First-principles data

compound, space group, case, functional, remark, result
MnAl₂, No. 63, "(001) surface plane, terminated by MnAl₂ over MnAl₂", r²SCAN, -, change in distance of the outermost Mn atoms from the slab midplane on relaxation -0.03 Å; change in distance of the outermost Al atoms from the slab midplane on relaxation 0.07 Å
β-Ga₂O₃, No. 12, Sn atom occupying a Ga lattice site paired with a S atom occupying an O lattice site, HSE06, S_O–Sn_Ga(+5) may not be converged, trap level Et − Ev (5+/3+) 0.77 eV; trap depth Ec − Et (5+/3+) 3.42 eV
InAlN₂, No. 26, "neutral Al vacancy, Al-rich chemical potentials", r²SCAN, -, unrelaxed E_form 10.45 eV; change in total magnetic moment 3 μB
Li₂HfO₃, No. 15, Mn atom occupying a Hf lattice site, r²SCAN with HSE06 band edges, further charges may be stable, number of unpaired electrons per defect of charge +1 2; number of unpaired electrons per defect of charge 0 3; number of unpaired electrons per defect of charge -1 4; number of unpaired electrons per defect of charge -2 5